| crystal | symmetry | theory | remark | E_form [eV atom⁻¹] |
|---|---|---|---|---|
| Ti3WNi2 | No. 123 | DFT-HSE06 | doubtful: it includes the strain energy of another functional's geometry | -0.19 |